RPBE at r2SCAN's lattice run on cubic Y2O3 [Ia-3], Al on Y's site next to N on O's site, charge 0, C1 symmetry finished: mean separation of the defect's aluminum atom from 3 neighbouring oxygen atoms = 1.875 Å, N–Al bond length at the defect = 1.945 Å
HSE06 at r2SCAN's lattice run on A-type La2O3, defect pair of an O-site vacancy and an Al atom occupying a La lattice site (VO–AlLa), q = -1, 4-fold coordinated O site, C1 symmetry (nearly Cs) finished: mean separation of the defect's aluminum atom from 3 neighbouring oxygen atoms = 1.849 Å